DFT results

[HSE] Ta3Co7FeAl (P3m1): mean atomic volume = 13 Å^3/atom